Calculated properties

## CY₂ in Fd3̄m
DFT-r2SCAN results
E_f: -0.5 eV per atom

## Pt₄Sr₃Zn₄ in I4̄2m, neutral vacant Sr site (Va_Sr), simulation box of 33 atoms
DFT-HSE06 results
average DOS within approximately ±0.4 eV of the Fermi level: 0.301 states/eV per atom